Calculated properties

* alpha-quartz silicon dioxide, C replacing O, N↑ − N↓ equivalent to 1 μB at q = +1 and 2 μB at q = 0, higher-lying local minimum at q = 0: HSE06 hybrid DFT (remark: one charge is never the lowest (negative U)) (+/0) donor level above the valence band 4.93 eV, donor ionization energy (+/0) 2.89 eV
* Cu2O(100) with a bridging OH density of 5.6 nm⁻², as a model of the native oxide on Cu, reaction Ti(NMe2)4 → Ti(NMe2)3* + NMe2* (with further changes of bonds; Ti(NMe2)4 = tetrakis(dimethylamido)titanium), at a gas pressure of 10 Pa, in a 1.43 nm² simulation cell: transition-state theory on rev-vdW-DF2//r2SCAN+rVV10 (remark: this method missed its lab check on sticking probabilities; with estimated vibrations) base-10 logarithm of the unimolecular rate constant from the adsorbed state in s⁻¹ at 250 °C 3.1
* ZnInGaO4 (R3m), As on In's site, ordered model, charge +2, no free-carrier scattering, 1e20 defects/cm³, averaged over directions: PBEsol (partly with r2SCAN force constants) + T-matrix and Boltzmann transport (remark: the same calculation in r2SCAN missed its lab check on dopants that give free carriers; the real, disordered material conducts heat much less well) lattice thermal conductivity κ_L at 300 K in the mass-only approximation for defect scattering 22.7 W m⁻¹ K⁻¹
* gaseous allyl⁺, singlet, cation of: allyl radical: ωB97X-D3(BJ) net Hirshfeld charge on each CH2 fragment 0.44 e, net charge on the CH group from Hirshfeld population analysis 0.12 e
* Ir(PF3)3⁺ formation from gas-phase IrH(PF3)3 (e⁻ + IrH(PF3)3 → Ir(PF3)3⁺ + H + 2e⁻): r2SCAN-D4//ωB97X-D3(BJ) (remark: not checked against measurements) thermodynamic threshold energy at 0 K 10.91 eV
* Cu (Fm-3m), cleavage through a sheet of P on Cu sites in the (111) plane, 4.52 P per nm² or 1 per 4 primitive cells of the plane, neutral cell, cut between atomic planes 2.06 Å apart: r2SCAN meta-GGA (remark: this method missed its lab check) change in relaxed ideal work of fracture per P atom (energy at the new surface minus that in the bulk, negative if embrittling) -0.96 eV, relative change in relaxed W_sep vs. the pure crystal -22.0 %
* isolated system of one neutral carbon atom and one neutral ruthenium atom, lowest electronic state found, unrestricted calculation: scalar-relativistic r2SCAN spin-squared expectation value ⟨S²⟩ at 0.45 Å 0.00, spin-squared expectation value ⟨S²⟩ at 0.5 Å 0.00, spin-squared expectation value ⟨S²⟩ at 0.6 Å 0.00, spin-squared expectation value ⟨S²⟩ at 0.7 Å 2.00, spin-squared expectation value ⟨S²⟩ at 0.8 Å 0.00, spin-squared expectation value ⟨S²⟩ at 0.9 Å 0.00
* bare RuAl (110) substrate, surface Ru atom (bonded to 6 Al and 4 Ru, and to Cl and Mo of the adsorbate; 0.3 Å above the adsorbate-free surface's top heavy atom) beside intact adsorbed MoO2Cl2, surface concentration Γ = 1.00 nm⁻²: RPBE ΔSCF on r2SCAN+rVV10 geometries (remark: its lab check passed, but had no case like this; partly dissociated, with a bond stretched by over 18%; its calibration, in a metal, may not carry over; at best metastable, as a reacted form is lower) binding energy of the Ru 3d5/2 photoemission line (zero at the Fermi level, calibrated using one measured line) 279.19 eV
* the gas-phase dissociative ionization e⁻ + MoCp(CO)2 → MoCp(CO) + CO⁺ + 2 e⁻: PBE0-D3(BJ)//ωB97X-D3(BJ) (remark: not checked against measurements; a ground state's spin is unsure) thermodynamic threshold energy at 0 K 16.19 eV
* the gas-phase dissociation SiMe2(OMe)2 → SiMe2(OMe) + OCH3: ωB97M-V//ωB97X-D3(BJ) (remark: not checked against measurements) bond dissociation energy (BDE) at 0 K 5.22 eV
* aqueous cleavage of the Si-Si bond of SiF-Si at a corner of a ten-atom cage cut from silicon and capped with H, as on a (111) face (a cluster model of silicon) by HF, with 3 extra explicit water molecules and 1 M etchant, via an associative route: LC-ωPBE-D3(BJ)/SMD//B3LYP-D4 (remark: this method missed its lab check; the change with temperature is unreliable; a lower path may exist) log₁₀(k_TST/s⁻¹) per bond (80 °C, [etchant] = 1 M) -7.0
* m-hafnium dioxide, interstitial K diffusion, path: the lowest for long-range travel along one line, charge +1: HSE06 hybrid DFT (remark: a rival form or path lies close; not checked against measurements) ΔP_min, lowest principal value of the transition-state elastic dipole tensor less the orientational average of the ground-state one (P > 0 for expansion) -0.9 eV, intermediate principal value of the saddle-point elastic dipole tensor relative to the orientation-averaged ground state (positive = expansive) 16.0 eV, max. principal value of the migration dipole tensor, transition state minus orientational average of the ground state (> 0 for expansion) 17.6 eV